{"formula": "low-density non-crystalline InGaZnO4 (mass density 4.75 g/cm³)", "case": "O atom (bonded to 3 In; 3.27 Å from the defect) at an O vacancy holding two H (charge 0; as two H on metals; the missing O was bonded to 2 In and 1 Zn; nearest metals In at 2.1 Å, In at 2.5 Å, Zn at 2.5 Å, Zn at 2.6 Å and Zn at 3.7 Å)", "xc": "LAK on r2SCAN geometries", "remark": "such values missed their lab check; a learned potential made the glass", "¹⁷O quadrupole coupling constant (C_Q) [MHz]": 4.74}
{"formula": "gas-phase reaction In(dmamp)3 → In(dmamp)2 + dmamp", "case": "dmamp: 1-dimethylamino-2-methyl-2-propoxo", "xc": "a collision-limit estimate on PBE0-D3(BJ)", "remark": "not checked against measurements", "upper bound on log10(k∞/s⁻¹) at 200 °C": -13.0, "upper bound on log10(k∞/s⁻¹) at 300 °C": -6.8, "upper bound on log10(k∞/s⁻¹) at 400 °C": -2.4}